Calculated properties

hexagonal Ti5Ge3 [P6_3/mcm] (biaxial ε∥ = +2%, (0001) plane) was studied in DFT-PBEsol, where its density of states N(E) averaged over approximately EF ± 0.4 eV equals 0.733 states/eV per atom, its strain energy per atom equals 12.27 meV per atom and its mean in-plane stress (negative in compression) equals 6.858 GPa. trigonal ordered ReS1.25Se0.25Te0.5 [P3m1] (P = 2 GPa) was studied in DFT (LDA), where its density of states N(E) averaged over approximately EF ± 0.4 eV equals 0.665 states/eV per atom.